Calculated properties

When Ag_Hf in monoclinic hafnia in P21/c (total magnetic moment 1 μB for q = -2 and 0 μB for q = -3) is calculated with HISS (remark: such values missed their lab check), the E_rel (q = -2, from the q = -3 geometry) is 1.23 eV, the Huang–Rhys factor in charge state -2, starting from the geometry of charge state -3 is 47, the 1D effective phonon energy ħΩ, charge -2, -2/-3 CCD is 22 meV, the E_rel (q = -3, from the q = -2 geometry) is 1.39 eV, the Huang–Rhys factor in charge state -3, starting from the geometry of charge state -2 is 55 and the 1D effective phonon energy ħΩ, charge -3, -2/-3 CCD is 21 meV.